{"formula": "Ga5P2As3", "sg": "I-4m2", "xc": "GFN1-xTB (tight binding)", "atomic volume [Å³/atom]": 23.4}
{"formula": "RhPt2Al3", "sg": "P4/mmm", "xc": "PBEsol", "atomic volume [Å³/atom]": 13.9}